Formula & Symmetry & System & Theory & Remark & Result \\
\hline
K2TlFeO4 & I-4 & Pb at the Fe position (Pb_Fe), on 1 of 4 sublattice sites & LDA+U & not the ground state & total spin moment ms of the cell 14.08 Bohr magnetons; largest on-site spin moment 4.082 Bohr magnetons \\
CsGaBr4 & Pnma & neutral Ga vacancy, 24-atom cell & LDA & - & total spin moment ms of the cell 1 Bohr magnetons; largest on-site spin moment 0.495 Bohr magnetons \\
ilmenite-type lithium niobate & R-3 & Ru at the Nb position (Ru_Nb), on 1 of 8 sublattice sites & r²SCAN & - & total spin moment ms of the cell 3 Bohr magnetons; largest on-site spin moment 1.665 Bohr magnetons \\
Ba2OFAt & C2/m & neutral F vacancy, 30-atom cell & PBEsol & - & total spin moment ms of the cell 1 Bohr magnetons; largest on-site spin moment 0.035 Bohr magnetons \\
WMoSSe2Te & P3m1 & Sb at the Se position (Sb_Se) (site 2 of 4), on 1 of 12 sublattice sites & AK13 & doubtful & total spin moment ms of the cell 0.104 Bohr magnetons; largest on-site spin moment 0.026 Bohr magnetons \\
Ti2Pt2InBi & Fdd2 & Ag at the Pt position (Ag_Pt), on 1 of 8 sublattice sites & PBEsol & doubtful & total spin moment ms of the cell 0.332 Bohr magnetons; largest on-site spin moment 0.071 Bohr magnetons \\
layered lithium niobite & - & W at the Li position (W_Li), on 1 of 8 sublattice sites & r²SCAN & - & total spin moment ms of the cell 1 Bohr magnetons \\
Mg2ScBiO6 & R3 & Sn at the Bi position (Sn_Bi), on 1 of 4 sublattice sites & mBEEF & - & total spin moment ms of the cell 1 Bohr magnetons; largest on-site spin moment 0.136 Bohr magnetons \\
tetragonal lead titanate & P4mm & Ga at the Pb position (Ga_Pb), 16.7% Ga doping & r²SCAN & - & total spin moment ms of the cell 0.999 Bohr magnetons \\
LiFeO3 & P1 & Mn at the Fe position (Mn_Fe) (site 2 of 2), on 1 of 6 sublattice sites & r²SCAN & not the ground state & total spin moment ms of the cell 17 Bohr magnetons; largest on-site spin moment 2.360 Bohr magnetons \\
Ba3MnNb2O9 & P-3m1 & neutral O vacancy (next to 2 Nb), 30-atom cell & PBEsol & doubtful: the moment doesn't fit the electron count, so bands are partly filled on this k-mesh & total spin moment ms of the cell 8.875 Bohr magnetons; largest on-site spin moment 4.000 Bohr magnetons \\
Ga6AlP3As4 & Imm2 & neutral antisite Al on the P sublattice (Al_P) (site 3 of 3), 28-site supercell & WC & doubtful & total spin moment ms of the cell 0.284 Bohr magnetons; largest on-site spin moment 0.032 Bohr magnetons \\
MgVO3 & Cmcm & Ni at the Mg position (Ni_Mg), on 1 of 6 sublattice sites & BEEF-vdW & doubtful: the moment doesn't fit the electron count, so bands are partly filled on this k-mesh & total spin moment ms of the cell 7.395 Bohr magnetons; largest on-site spin moment 1.392 Bohr magnetons \\
Ba3MgFe2O9 & P-3m1 & Mn at the Fe position (Mn_Fe), on 1 of 6 sublattice sites & r2SCAN+rVV10 & - & total spin moment ms of the cell 1 Bohr magnetons; largest on-site spin moment 2.431 Bohr magnetons \\
Ga2BP3 & P3m1 & neutral B monovacancy (V_B) (site 1 of 2), 48-site supercell & MS1 & doubtful: the moment doesn't fit the electron count, so bands are partly filled on this k-mesh & total spin moment ms of the cell 0.556 Bohr magnetons; largest on-site spin moment 0.066 Bohr magnetons \\
Hf2S3Se & P3m1 & As at the S position (As_S) (site 1 of 6), 4.17% As doping & HSE06+D3(BJ) & doubtful & total spin moment ms of the cell 0.000 Bohr magnetons; largest on-site spin moment 0.000 Bohr magnetons \\